DFT results

Formula  Case  Theory  Remark  Result
Mo(110) + 0.5 ML O (3-fold hollow, 2×1)  one impact of a neutral 50 eV Ar atom, impinging along the normal 0.1 Å from the top atom (O), path 0.10 Å from O raised 1.1 Å above the top and 1.65 Å from Mo at the top, 0 K substrate, snapshot at maximum force on the projectile  RPBE on r2SCAN geometries  not checked against measurements; one trajectory, not a mean  E_pot − E_pot(slab at rest, projectile at ∞) 20.54 eV
amorphous In-Ga-Zn oxide (In:Ga:Zn = 10:1:1)  O atom (bonded to 4 In; 3.79 Å from the defect) at an O vacancy (charge 0; the missing O was bonded to 3 In and 1 Ga; nearest metals Ga at 1.7 Å, In at 1.9 Å, In at 2.4 Å, In at 2.9 Å and In at 3.5 Å)  DFT (r2SCAN)  not checked against measurements; a learned potential made the glass; with the core hole its sign may differ  initial-state ΔBE(O 1s) vs. the O mean in the defect-free film 0.28 eV; O 1s BE shift (initial state only, same atom, defective minus pristine) -0.04 eV
Hf(HN(CH3)2)(N(CH3)2)2(NH2)Cp adsorbed on Hf/N-terminated HfN(100)  -  rev-vdW-DF2  -  Bader charge on the adsorbate (net) -0.90 e; adsorption-induced work function shift Δφ for a surface area of 1.54 nm² per adsorbate -0.59 eV; harmonic ν_max of the adsorbate 3390 cm⁻¹
In-substituted wurtzite Zn0.67Mg0.33O (cation-site fraction 4.17%) with compensating cation vacancies (cation-site fraction 2.08%)  zero pressure, one Zn29Mg16In2O48 SQS, single-domain state  hybrid DFT (HSE06)  not checked against measurements; functionals disagree widely  piezoelectric coefficient e33 2.34 C m⁻²
the reaction Ni(iPr-amd)2* → Ni(CH3CH(CH3)NC(CH2)NCH(CH3)CH3)(iPr-amd)* + H* on Ni/Si-terminated NiSi(111) precovered with 3.9 Cl per nm²  1.54 nm² cell, iPr-amd: N,N'-diisopropylacetamidinate  harmonic transition-state theory on optB88-vdW//rev-vdW-DF2  the same calculation in rev-vdW-DF2 missed its lab check on clean surfaces' barriers; the surface itself rearranges; the layer rearranges into a higher form than its reference, and a lower one may exist; an adsorbed state may be short-lived; the saddle has no imaginary mode on a rigid slab; the search may have missed a lower arrangement of the layer; may be too fast, as any rise to the separated fragments isn't counted  base-10 logarithm of the forward reaction rate constant in s⁻¹ at 200 °C -2.2; base-10 logarithm of the forward reaction rate constant in s⁻¹ at 300 °C 0.4; base-10 logarithm of the forward reaction rate constant in s⁻¹ at 400 °C 2.2
RhCl(PF3)2* + B* → Rh(PF3)2* + BCl* on Rh(111) (23.5 B/nm² precoverage)  lateral cell area: 1.57 nm²  r2SCAN+rVV10//rev-vdW-DF2  the same calculation in rev-vdW-DF2 missed its lab check on clean surfaces' barriers; the layer has a lower arrangement that the search missed; the barrier may be far too high, as the path may not begin at the reactant's lowest pose; the surface itself rearranges; the layer rearranges into a higher form than its reference, and a lower one may exist; the search may have missed a lower arrangement of the layer; the slab's lower magnetic state isn't used; the clean surface's value is doubtful; the clean surface's cell may differ in width  change in apparent activation energy relative to the clean surface, both measured from the gas phase 0.14 eV
a shorted capacitor of polar (Pca21) Hf0.5Zr0.5O2 (001) on Ti-ended TiN(111) and under Ta(110)  8 cation planes thick, ordered alloy, rock-salt TiN and bcc Ta strained to fit the film, abrupt single-domain model, polarization counted from cubic fluorite  RPBE on r2SCAN+rVV10 geometries  not checked against measurements; such voltages were far off in lab checks, mostly with the wrong sign  built-in voltage V_bi (top minus bottom electron barrier, D = 0) 0.62 V
Pca2₁ Hf0.5Zr0.5O2 with 3.12% Sr on cation sites, compensated by vacancies on 1.56% of O sites  film orientation (111), biaxial strain -2%, one Zr16Hf15SrO63 SQS, switching path: uniform, via tetragonal  HSE06 on r2SCAN+rVV10 geometries  the tetragonal structure is distorted  calculated VBM–CBM gap (at the transition state) 5.24 eV